DFT results

Calculations on the reaction Al(CH3CH(CH2)CH3)3Cl* + Co(tmeda)Cl* → Co(CH3CH(CH2)CH3)(tmeda)Cl* + Al(CH3CH(CH2)CH3)2Cl* on Al/Co-terminated CoAl(110) (tmeda: tetramethylethylenediamine) with RPBE//rev-vdW-DF2 (remark: this method puts whole depositions too far uphill; a bond is so stretched that an adsorbate may be little more than its pieces) yield an energy change of the surface reaction, each species adsorbed on its own of -0.36 eV.

With r2SCAN+rVV10//rev-vdW-DF2, we obtain for the elementary step cyclo[CH2CH2CH2CH2CH2CH2CH2CH2]* → cyclo[CH2CH2CH2CH2CH2CH2CH2CH]* + H* on the Ir(100) surface (remark: not checked against measurements) an energy change of the surface reaction, each species adsorbed on its own of -0.44 eV.

Calculations on the reaction TiBr* → Ti* + Br* on Si/Ti-terminated C54-TiSi2(131) (axes a < b < c) with rev-vdW-DF2 (remark: this method puts whole depositions too far uphill) yield an energy change of the surface reaction, each species adsorbed on its own of 0.63 eV.

With optB88-vdW//rev-vdW-DF2, we obtain for SiBr2I2(ads) → SiBrI2(ads) + Br(ads) on clean Si-terminated ZrSi2(021), axes c < a < b (remark: not checked against measurements) an energy change of the surface reaction, each species adsorbed on its own of -1.57 eV.

With rev-vdW-DF2, we obtain for Cl loss from SiCl2F* to give SiClF* and Cl* on the Si-terminated (210) facet of HfSi (axis convention b < c < a) (remark: not checked against measurements) an energy change of the surface reaction, each species adsorbed on its own of -0.06 eV.

Calculations on the reaction Si3H8* → SiH3SiH2SiH2* + H* on Si-terminated NiSi2(111) precovered with 5.2 CH2CHCH2 per nm² (1.15 nm² cell) with r2SCAN+rVV10//rev-vdW-DF2 (remark: not checked against measurements; the surface itself rearranges; the layer has a lower arrangement that the search missed; the search may have missed a lower arrangement of the layer) yield an energy change of the surface reaction, each species adsorbed on its own of -0.42 eV.

Calculations on the reaction CH3CH2OH* → CH2CH2OH* + H* on Ru(0001) precovered with 9.8 O per nm² (1.02 nm² cell) with optB88-vdW//rev-vdW-DF2 (remark: not checked against measurements) yield an energy change of the surface reaction, each species adsorbed on its own of 0.76 eV.

Calculations on the elementary step cyclo[CH2CH2CH2CH2CH2CH]* → cyclo[CH2CH2CH2CH2CHCH]* + H* on the Rh(100) surface with rev-vdW-DF2 (remark: not checked against measurements) yield an energy change of the surface reaction, each species adsorbed on its own of -0.38 eV.

Calculations on the etch step (*Si)2(*SiH)Si• + SF4(g) → (*Si)2(*SiH)SiF + SF3(g) (the dangling bond taking F from SF4) on Si(100)-(2×1), with one H on each dimer atom (1.18 nm² cell) with RPBE//r2SCAN+rVV10 (remark: not checked against measurements; a structure isn't fully relaxed) yield a reaction energy from separated reactants to separated products of -1.76 eV and a desorption energy of the gas-phase product of -0.68 eV.

With HSE06-D3(BJ)//r2SCAN+rVV10, we obtain for the reaction F* + H* → HF(g) (recombinative desorption) at the two atoms of one dimer (Ge-F and Ge-H) on otherwise Cl-terminated Si(001)-(2×1) (2.36 nm² cell) (remark: not checked against measurements) a reaction energy ΔE with the products at infinite separation of 1.62 eV, a ΔE_rxn to the adsorbed products, prior to product desorption of 1.32 eV and a desorption energy of the gas-phase product of 0.30 eV.

With optB88-vdW//rev-vdW-DF2, we obtain for the reaction Ni(iPr-amd)2* + H* → Ni(iPr-amd)* + HiPr-amd* on Al-terminated NiAl(100) (HiPr-amd: N,N'-diisopropylacetamidine, iPr-amd: N,N'-diisopropylacetamidinate) (remark: this method puts whole depositions too far uphill; an adsorbed state has a lower form, perhaps behind a barrier) an energy change of the surface reaction, each species adsorbed on its own of -5.19 eV.

Calculations on the reaction Ga(C2H5)2* → GaC2H5* + H* + C2H4(g) (β-hydride elimination; the group's β H atom goes to a surface Ga atom that is three or more bonds from its site) at two bonded surface atoms (Ga-H and Sb-Ga(C2H5)2) on otherwise clean GaSb(110) surface (1.58 nm² cell) with rev-vdW-DF2//r2SCAN+rVV10 (remark: not checked against measurements) yield a reaction energy with products at infinite separation of 1.30 eV, a surface reaction energy excluding product desorption of 0.80 eV and a desorption energy of the gaseous product of 0.50 eV.

Calculations on the reaction Te (adatom) + As (top layer) → Te (top layer) + As (adatom) (an adatom's exchange into the top layer) on bare AlAs(110) (1.36 nm² cell) with HSE06-D3(BJ)//r2SCAN+rVV10 (remark: not checked against measurements) yield a net energy change on reaction, ΔE of 0.18 eV and a reaction energy to the product, at the best site found of 0.17 eV.

With PBE0-D3(BJ) on r2SCAN+rVV10 geometries, we obtain for the reaction B-N + CH3OH → B-OCH3 + H-N of one molecule with one B-N bond in amorphous SiBCN with 8% H (modelled as Si28B24N54C8H10) (at one 1.51 Å bond picked as typical, with the attacked B bonded to 2 N and 1 C, and the leaving N to 1 B and 2 Si at angles of 124° and 140° to the bond) (remark: the same calculation in r2SCAN+rVV10 missed its lab check on reaction energies; the glass is a bond-switching model; this glass's gap and easiest reactions may be those of defects; the attacked bond doesn't fully break) a ΔrE relative to the infinitely separated molecule and glass, negative if exoergic of -0.01 eV.

Calculations on AlH(CH3)2I* → Al(CH3)2I* + H* on Al/Cu-terminated θ-CuAl2(101) with RPBE//rev-vdW-DF2 (remark: this method puts whole depositions too far uphill; a bond is so stretched that an adsorbate may be little more than its pieces; an adsorbate has partly split) yield an energy change of the surface reaction, each species adsorbed on its own of 0.00 eV.

Calculations on transfer of the acac ligand from Mo(acac)* to O*, forming Mo* and CH3C(O)2CHC(CH3)O* on molybdenum (111) (acac: acetylacetonate) with r2SCAN+rVV10//rev-vdW-DF2 (remark: this method puts whole depositions too far uphill) yield an energy change of the surface reaction, each species adsorbed on its own of 0.67 eV.

Calculations on the reaction CH2CCCCH* → CH2CCC* + CH* on Co/Si-terminated CoSi2(110) with RPBE//rev-vdW-DF2 (remark: not checked against measurements) yield an energy change of the surface reaction, each species adsorbed on its own of 0.09 eV.

With r2SCAN+rVV10, we obtain for the ligand transfer O* + BBr3 → O-BBr2* + Br*, which hands Br to a top In atom (originally bonded to 5 O) on clean In2O3(111) slab with the bixbyite structure (1.78 nm² cell) (remark: not checked against measurements; includes a rearrangement of the surface; the ligand ends on another atom) a ΔE from the separated reactants to the product of -1.89 eV.

With RPBE//r2SCAN+rVV10, we obtain for the etch step (*Ge)GeF3 + HF(g) + HF(g) → *GeH + GeF4(g) + HF(g) (HF breaking the last Ge-Ge back bond, with a second HF as the proton's relay; once the site has reacted with 2 HF) on Ge(111) with a monolayer of H (one on each outermost Ge atom) (1.25 nm² cell) (remark: not checked against measurements; may include the relief of strain in an etched pit; other bonds change too; the product probably lies well above its usual form) a reaction energy from separated reactants to separated products of 0.74 eV.

With optB88-vdW//rev-vdW-DF2, we obtain for CH3CHCH2* → CH3CHCH* + H* over the clean Al-terminated D023-ZrAl3(110) surface (remark: not checked against measurements) an energy change of the surface reaction, each species adsorbed on its own of 0.14 eV.

With rev-vdW-DF2, we obtain for dissociation of adsorbed Si3H8 into adsorbed SiH3SiH2 and SiH3 on the Si-terminated (112) surface of tetragonal WSi2 carrying 4.0 N(CH3)2 per nm² (1.24 nm² cell) (remark: not checked against measurements) an energy change of the surface reaction, each species adsorbed on its own of -0.59 eV.

With optB88-vdW//rev-vdW-DF2, we obtain for the reaction TaCp2N* → TaCp2* + N* on N-terminated ε-TaN(10-11) (remark: this method puts whole depositions too far uphill; an adsorbate's ring lies on the surface, and has nearly left its metal) an energy change of the surface reaction, each species adsorbed on its own of 0.16 eV.

Calculations on the reaction Ti-O + CH3OH → Ti-OCH3 + H-O of one molecule with one Ti-O bond in amorphous TiO2 network (at one 1.97 Å bond picked as typical, with the attacked Ti bonded to 6 O, and the leaving O to 3 Ti at angles of 102° and 145° to the bond) with PBE0-D3(BJ) on r2SCAN+rVV10 geometries (remark: the same calculation in r2SCAN+rVV10 missed its lab check on reaction energies; a learned potential made the glass; other bonds change too; the search is unsure in glasses with a metal; the attacked bond doesn't fully break) yield a ΔrE relative to the infinitely separated molecule and glass, negative if exoergic of 2.50 eV.

Calculations on the reaction HfH(cyclo[CCHCHCHCH])(NH)Cl* → HfH(cyclo[CCHCHCHCH])(NH)* + Cl* on Hf/N-terminated HfN(100) with optB88-vdW//rev-vdW-DF2 (remark: this method puts whole depositions too far uphill) yield an energy change of the surface reaction, each species adsorbed on its own of 0.02 eV.

Calculations on the reaction O-H* + Zr(OtBu)4 → O-Zr(OtBu)3* + tBuOH (first ligand exchange) on hydroxylated m-ZrO2(-111) with 4.5 bridging OH per nm² (1.33 nm² cell) with HSE06-D3(BJ)//r2SCAN+rVV10 (remark: not checked against measurements) yield a reaction energy from separated reactants to separated products of -1.46 eV, a ΔE from infinitely separated reactants to infinitely separated products for the best of the sites tested of -2.70 eV, a pre-desorption reaction energy E_rxn (vs. separated reactants) of -2.26 eV and a desorption energy of the gas-phase product of 0.80 eV.

Calculations on the ligand transfer F* + BCl3 → Cl* + BFCl2, which hands Cl to a top Ga atom (originally bonded to 3 F and 2 O) on fluorinated β-Ga2O3(010), θ(F) = 11.6 nm⁻² (1.37 nm² cell) with ωB97M-V//r2SCAN+rVV10 (remark: not checked against measurements; the ligand ends on another atom; the surface is metastable, as it has a lower form) yield a reaction energy from the deepest bound state found to the separated products of 0.95 eV.

Calculations on *SiFN(CH3)2 → *SiN(CH3)2 + *F on the Si/Ti-terminated Ti5Si3(0001) facet with optB88-vdW//rev-vdW-DF2 (remark: not checked against measurements; the program warned about an electronic state) yield an energy change of the surface reaction, each species adsorbed on its own of -0.68 eV.

Calculations on the reaction Si-F + H2S → Si-SH + HF of one molecule with one Si-F bond in Si36F8O68 model of FSG (SiOF) containing 7 atom % F (at one 1.58 Å bond picked as typical, with the attacked Si bonded to F at 1.58, O at 1.60, O at 1.62 and O at 1.62 Å, and the leaving F to 1 Si) with PBE0-D3(BJ) on r2SCAN+rVV10 geometries (remark: the same calculation in r2SCAN+rVV10 missed its lab check on reaction energies; the glass is a bond-switching model) yield a final-state energy relative to the free reactant molecule and pristine glass (by-product in the gas phase, negative if exoergic) of 0.92 eV.

Calculations on the ligand transfer F* + Ga(NMe2)3 → NMe2* + GaF(NMe2)2, which hands NMe2 to a top Si atom (originally bonded to 3 O and 1 F) on amorphous SiO2 with 4.1 F per nm² (1.45 nm² cell) with RPBE//r2SCAN+rVV10 (remark: not checked against measurements; one patch of a glass that a learned potential made; other bonds change too; the surface is metastable, as it has a lower form) yield a reaction energy from the separated reactants to the separated products of -0.01 eV, an energy of the adsorbed product state with respect to the separated reactants of 0.32 eV and a product desorption energy of -0.33 eV.

Calculations on the reaction B-O + H2 → B-H + H-O of one molecule with one B-O bond in borosilicate glass with a 4:15 molar ratio of boron to silicon (model composition Si30B8O72) (at one 1.36 Å bond picked as typical, with the attacked B bonded to 3 O, and the leaving O to 1 B and 1 Si at an angle of 149° to the bond) with rev-vdW-DF2 on r2SCAN+rVV10 geometries (remark: the same calculation in r2SCAN+rVV10 missed its lab check on reaction energies; the glass is a bond-switching model) yield a ΔrE relative to the infinitely separated molecule and glass, negative if exoergic of 0.93 eV.

Calculations on the reaction OH* + H* → H2O(g) (recombinative desorption) at an adatom and the nearest rest atom (N-H and Ga-OH) on otherwise H-covered GaN(0001)-2×2 with N adatoms (1.05 nm² cell) with ωB97M-V//r2SCAN+rVV10 (remark: not checked against measurements; other bonds change too) yield a reaction energy with products at infinite separation of 3.70 eV, a surface reaction energy excluding product desorption of 0.00 eV and a desorption energy of the gaseous product of 3.70 eV.

With rev-vdW-DF2, we obtain for the reaction H2* → 2 H* on Ni-terminated δ-Ni2Si(100) (axes b < a < c) precovered with 11.5 H per nm² (1.05 nm² cell) (remark: not checked against measurements) an energy change of the surface reaction, each species adsorbed on its own of 0.44 eV.